Q: What does r2SCAN give for the (0001) surface of Hf3Sn2C2 (space group R-3m)?
A: The specific surface energy is 0.55 J/m².